Computed values

HSE06 run on Li2In2S3Se (C2) finished: density = 3.675 g/cm³, mean distance to the nearest neighbour = 2.464 Å, lattice constant a = 12.71 Å, lattice constant b = 5.748 Å, lattice constant c = 5.807 Å, β of the conventional cell = 116.9 °